{"formula": "SbBO₃", "sg": "P2₁/c, no. 14", "xc": "r2SCAN+rVV10", "bulk over shear modulus": 1.56, "longitudinal sound speed [km/s]": 3.87, "transverse sound speed [km/s]": 2.27, "mean sound speed [km/s]": 2.52, "Debye temperature [K]": 319, "minimum lattice thermal conductivity [W/(m K)]": 0.85}